DFT results

## TiAl2 in Cmmm, +2.4% uniaxial strain along [100]
PET-OMat-S (machine-learned potential) results
remark: without LO-TO splitting
maximum zone-center phonon frequency (no LO-TO splitting): 346 cm^-1

## GeSb2S2Te2 in R3m
r2SCAN+rVV10 results
computed band gap: 0.71 eV